Simulation summary

When rhombohedral H₃SBr (R3m, #160) is calculated with rVV10, the calculated band gap is 4.19 eV.
When zinc-blende CdSe (F-43m) (+1.2% biaxial strain in the (110) plane) is calculated with hybrid DFT (HSE06), the calculated band gap is 1.41 eV. Experiment gives unstrained CdSe (sphalerite, F-43m) a band gap of 1.7 eV (300 K, direct).
We ran DFT (PBEsol) on hexagonal Ti₂AgCuGa₂ (P6̄m2, #187) (pressurized to 12 GPa) and found that its DOS within ~0.2 eV of EF is 0.783 states/eV per atom.
We ran DFT-LDA on Rh2CoAl3 (P4/mmm) and found that its average volume per atom is 12.3 A^3/atom.
When Nb2AuC (P63/mmc) is calculated with DFT (PBEsol), the B0 is 214 GPa.
We ran DFT (PBEsol) on rhombohedral Ba₂Rh₂Ga (R3̄m, #166) and found that its lowest zone-centre optic mode frequency (negative when imaginary) is 31.94 cm-1.
When Mg6HgS6Se (R3m) is calculated with PET-OMat-S (machine-learned potential), the B0 is 52 GPa.
We ran BEEF-vdW on Mg2CuGaS4 (I-42m) and found that its average volume per atom is 21.3 A^3/atom.
When cubic Ba₂RhNbO₆ (Fm3̄m, #225) is calculated with DFT (PBEsol), the average volume per atom is 13.0 A^3/atom.
When Ca4Si2Se7S (Pm) (+1.6% biaxial strain in the (100) plane, other dimensions held) is calculated with DFT (PBEsol), the E_strain is 3.178 meV per atom and the ⟨σ∥⟩ (tension positive) is 1.234 GPa.
We ran PET-OMat-S (machine-learned potential) on rhombohedral Sc₂Cu₂C (R3̄m, #166) and found that its B0 is 89 GPa.
We ran HSE12+SOC on monoclinic SnSbTe₃ (P2₁/m, #11) and found that its DOS within ~0.2 eV of EF is 0.416 states/eV per atom.
We ran DFT (r2SCAN) on monoclinic Pb₃ZnSTe₂Se (Pm, #6) ([001] axis strained uniaxially by +2.4%) and found that its average volume per atom is 31.7 A^3/atom.
When cubic TiMn₂Ga (Fm3̄m, #225) (+1.2% biaxial strain parallel to (001)) is calculated with r2SCAN+rVV10 (remark: doubtful), the average volume per atom is 14.2 A^3/atom.
When triclinic In₂SnSi₃O₁₁ (P1, #1) is calculated with SevenNet-l3i5+D3(BJ) (machine-learned potential), the lowest zone-centre optic mode frequency (negative when imaginary) is 74.28 cm-1.
When orthorhombic Ba₂InAlO₅ (Imma, #74) is calculated with DFT (r2SCAN), the Debye temperature from elastic constants is 422.9 K.
When triclinic Cd₆TeS₅ (P1, #1) is calculated with DFT-LDA (remark: doubtful: it includes the strain energy of another functional's geometry), the mixing energy relative to CdTe and CdS in the P3121 structure is 21.19 meV per atom.
We ran MS2 on BaCuGe2 (R-3m) (remark: doubtful: the average over energy may be far from the value at the Fermi level itself, and can even change the other way) and found that its DOS within ~0.2 eV of EF is 0.358 states/eV per atom.
We ran DFT-LDA on hexagonal Mg₃Pd₂AuGa₃ (P6̄2m, #189) and found that its DOS within ~0.2 eV of EF is 0.351 states/eV per atom.
We ran DFT (r2SCAN) on monoclinic Hg₇S₂Se₂Te₃ (C2/m, #12) and found that its average volume per atom is 25.0 A^3/atom.
When rhombohedral KB₂SbO₆ (R3̄, #148) is calculated with DFT (PBEsol), the lowest zone-centre optic mode frequency (negative when imaginary) is 114.6 cm-1, the mean clamped-ion dielectric constant is 2.979, the n∞ (orientational average) is 1.726 and the refractive index difference ne − no is -0.230.
When monoclinic Pb₃Zn₂SeSTe₃ (Cm, #8) is calculated with TM, the calculated direct gap Eg,dir is 1.083 eV.
We ran DFT (PBEsol) on LiAg2SO4F (P-42m) and found that its directional harmonic mean hole mass ⟨1/mh*⟩⁻¹ is 1.262 mₑ and its highest Γ-point phonon frequency of the simulation cell is 1038 cm-1.
When NiP2 (Pnnm) is calculated with SCAN, the DOS within ~0.2 eV of EF is 0.182 states/eV per atom.